Computed values

| formula | space group | system | theory | result | expt. |
|---|---|---|---|---|---|
| CuMgSi3N5 | Cc | (010) surface plane | r2SCAN+rVV10 | E_vac − E_VBM 3.14 eV | - |
| Ba4Be3SiO6N2 | Pmna | - | r2SCAN+rVV10 | volume 13.4 Å^3/atom | - |
| ErPdSn | Pnma | - | r2SCAN meta-GGA | elongation of the equilibrium crystal shape 1.04; degree of flatness of the equilibrium particle shape 1.09; Wulff area ratio A_{hkl}/A_total for the dominant form 29 %; weighted surface energy γ̄ (Wulff shape) 1.20 J/m²; formation energy of a 5 nm nanoparticle -0.764 eV per atom; sphericity Ψ of the equilibrium particle shape 0.95 | - |
| Y2Ni | P3m1 | (01-12) surface plane | r2SCAN meta-GGA | surface formation energy 1.09 J/m² | - |
| Rh2TiSn | Fm-3m | (211) surface plane | r2SCAN meta-GGA | work function 4.18 eV | - |
| Li2Mg3Mo5N10 | R3m | - | r2SCAN meta-GGA | crystallographic density Dx 6.10 g/cc; formation energy ΔEcp relative to the most competing phases 19 meV per atom; cohesive energy 5.13 eV per atom; Fermi-level density of states 0.18 per eV per atom | - |
| Zr11N15 | C2/m | - | r2SCAN meta-GGA | shear modulus G 102 GPa; tensile modulus 259 GPa | - |
| Nb5Re2Os | I4/mmm | - | r2SCAN meta-GGA | net spin moment 0.00 Bohr magnetons per atom | - |
| MgAs2O4 | P42/mbc | - | HSE06 hybrid DFT | calculated band gap 4.16 eV | - |
| InSnNb2S4 | P-3m1 | no spin | r2SCAN+rVV10 | crystallographic density Dx 5.48 g/cc; cohesive energy 4.99 eV per atom; Fermi-level density of states 0.431 per eV per atom | - |
| InSe | P-3m1 | - | r2SCAN meta-GGA | E_form -0.68 eV per atom | InSe (phase not stated): formation enthalpy -118 kJ/mol, or -0.6115 eV/atom (298.15 K) |
| Sr3NTe | Pm-3m | (211) surface plane | DFT (PBEsol) | surface formation energy 0.33 J/m² | - |